compound, case, functional, remark, Bader charge on Rh in the ground state [e], "Bader atomic charge q(Rh) in the core-hole final state, hole charge counted [e]"
clean (111) surface of rhodium, "surface Rh atom (bonded to 9 Rh, and to C of the adsorbate; 0.2 Å above the adsorbate-free surface's top heavy atom; one of 3 alike) beside intact adsorbed Co(CO)3(NO), adsorbed at an areal density of 1.01/nm²", r2SCAN on r2SCAN+rVV10 geometries, "at best metastable, as a reacted form is lower", 0.02, -0.10